DFT results

GeO12Si2Sn3 in P1, no. 1; WC (remark: doubtful: it includes the strain energy of another functional's geometry); ΔE_mix vs. P2 SnSiO4 and P2 SnGeO4 2.846 meV per atom